Computed values

According to PBEsol, P substituting for Li (PLi) in rhombohedral LiLa₂FeO₆ in R-3 (substituted fraction x = 1/4) (remark: not the ground state; doubtful: the cell isn't fully relaxed) has a net spin moment of the cell of 14 μB and a largest spin moment on one atom of 2.877 μB.